Computed values

alpha-F$_2$Pb in No. 62 was studied in r2SCAN, where its D$_{calc}$ equals 7.71 g/cc, its E$_{hull}$ (compound itself excluded from the hull) equals 48 meV atom⁻¹ and its E$_{coh}$ equals 4.03 eV atom⁻¹. Experiment gives F2Pb (Pnma) a density of 8.52 g/cm³ (α, ambient) and a cohesive energy of 244.2 kcal/mol (PbCl2 type). Within r2SCAN, Si4BiAs5 in P-3m1 is found to have a D$_{calc}$ of 4.49 g/cc, an E$_{hull}$ (compound itself excluded from the hull) of 59 meV atom⁻¹ and an E$_{coh}$ of 3.58 eV atom⁻¹. tetragonal AuCuIn$_2$Te$_4$ in No. 111 was studied in r2SCAN+rVV10, where its D$_{calc}$ equals 6.58 g/cc and its E$_{coh}$ equals 3.21 eV atom⁻¹. Rb3Nb(O2)4 in I-42m was studied in r2SCAN, where its D$_{calc}$ equals 3.95 g/cc, its E$_{hull}$ (compound itself excluded from the hull) equals 78 meV atom⁻¹ and its E$_{coh}$ equals 4.14 eV atom⁻¹. trigonal Be$_2$Si$_2$Zr in No. 164 was studied in r2SCAN, where its D$_{calc}$ equals 3.73 g/cc, its E$_{hull}$ (compound itself excluded from the hull) equals 230 meV atom⁻¹, its E$_{coh}$ equals 4.78 eV atom⁻¹ and its N(E$_F$) equals 0.18 per eV per atom. monoclinic MoO$_3$·2H$_2$O in No. 8 was studied in r2SCAN+D4, where its D$_{calc}$ equals 3.06 g/cc and its E$_{hull}$ (compound itself excluded from the hull) equals 24 meV atom⁻¹. As measured, H2MoO4(H2O) (P21/c) has a density of 3.1 g/cm³ (298 K). Within PBE, trigonal Ca$_9$Ni in No. 164 is found to have a D$_{calc}$ of 1.80 g/cc, an E$_{hull}$ (compound itself excluded from the hull) of 49 meV atom⁻¹, an E$_{coh}$ of 2.18 eV atom⁻¹ and a N(E$_F$) of 1.19 per eV per atom. monoclinic Cr$_3$KO$_6$ in No. 12 was studied in r2SCAN+U, where its D$_{calc}$ equals 4.08 g/cc, its E$_{hull}$ (compound itself excluded from the hull) equals 59 meV atom⁻¹ and its N(E$_F$) equals 0.28 per eV per atom. tetragonal AuPtZn$_2$ in No. 123 was studied in PBE, where its D$_{calc}$ equals 14.07 g/cc, its E$_{hull}$ (compound itself excluded from the hull) equals 14 meV atom⁻¹, its E$_{coh}$ equals 3.08 eV atom⁻¹ and its N(E$_F$) equals 0.32 per eV per atom. EuB6 in Pm-3m was studied in PBE, where its D$_{calc}$ equals 5.02 g/cc, its E$_{hull}$ (compound itself excluded from the hull) equals -138 meV atom⁻¹, its E$_{coh}$ equals 6.12 eV atom⁻¹ and its N(E$_F$) equals 0.37 per eV per atom. In experiments on it, the density is 4.91 g/cm³ (cubic, 298 K). tetragonal AsSY in No. 129 was studied in PBE, where its D$_{calc}$ equals 5.22 g/cc, its E$_{hull}$ (compound itself excluded from the hull) equals 20 meV atom⁻¹, its E$_{coh}$ equals 4.97 eV atom⁻¹ and its N(E$_F$) equals 0.068 per eV per atom. LuZrPt2Pb in P42/mnm (no spin) was studied in r2SCAN, where its D$_{calc}$ equals 13.97 g/cc, its E$_{coh}$ equals 5.87 eV atom⁻¹ and its N(E$_F$) equals 0.447 per eV per atom.